Calculated properties

r²SCAN+rVV10 gives O2Sb2Sr5 in #46 a total magnetic moment per atom of 0.00 μB/atom. r²SCANh predicts that LaN6W2Y in #7 has a total magnetic moment per atom of 0.00 μB/atom. r²SCAN+rVV10 gives AlFTe in #61 a total magnetic moment per atom of 0.00 μB/atom. r²SCAN+U gives monoclinic wolframite-type CuO4W a total magnetic moment per atom of 0.00 μB/atom. r²SCAN gives MnTe in Pm-3m a total magnetic moment per atom of 0.00 μB/atom. r²SCAN predicts that ordered Ga0.5Al1.5S3 in #1 has a total magnetic moment per atom of 0.00 μB/atom. SCAN gives NaLaSn2(P2S6)2 in P1 a total magnetic moment per atom of 0.00 μB/atom. r²SCAN+rVV10 predicts that Sc3SiB5 in P-3m1 has a total magnetic moment per atom of 0.00 μB/atom. OFR2 gives CoNi2 in #71 a total magnetic moment per atom of 1.00 μB/atom. r²SCAN+rVV10 gives GeTe in R-3m a total magnetic moment per atom of 0.00 μB/atom. r²SCAN+rVV10 predicts that Cd2HgS2Se in #44 has a total magnetic moment per atom of 0.00 μB/atom. r²SCAN gives Al9Ga3Sc2SiZn in #47 a total magnetic moment per atom of 0.00 μB/atom.